Computed values

At the r2SCAN+rVV10 level, the (11-20) surface of Rb2HfW3O12 in R-3m shows a surface energy σ of 0.89 J m⁻².